[rev-vdW-DF2] unmodified platinum (111), ordered monolayer of the sulfonic acid C4H10O3S (R-SO3H → RSO3* + ½ H2, R = butyl), 3.75 molecules per nm², 1 per cell (remark: this kind of calculation missed its lab check; such changes were mostly too negative): change in work function on coating = -0.26 eV
[BEEF-vdW on rev-vdW-DF2 geometries] bare Al(111), ordered monolayer of the phosphonic acid C6H6F9O3P (R-PO(OH)2 → RPO3H* + ½ H2, R = 1H,1H,2H,2H-perfluorohexyl), 2.42 molecules per nm², 1 per cell (remark: this kind of calculation missed its lab check; such changes were mostly too negative; a thicker slab binds a little more weakly): change in work function on coating = -0.62 eV
[rev-vdW-DF2] unpassivated (10-10) face of wurtzite ZnO, ordered monolayer of the phosphonic acid C6H6F9O3P (R-PO(OH)2 → RPO3H* + H*, R = 1H,1H,2H,2H-perfluorohexyl, H* on a surface anion), 2.98 molecules per nm², 1 per cell (remark: this kind of calculation missed its lab check; such changes were mostly too negative): change in work function on coating (the step in the vacuum level, with no band bending) = 0.88 eV
[BEEF-vdW on rev-vdW-DF2 geometries] clean (001) surface of tetragonal, β-Mo2N-structured W2N, ordered monolayer of the amine C8H19N (R-NH2 → RNH2*, R = octyl), 3.64 molecules per nm², 2 per cell (remark: this kind of calculation missed its lab check; such changes were mostly too negative): change in work function on coating = -2.21 eV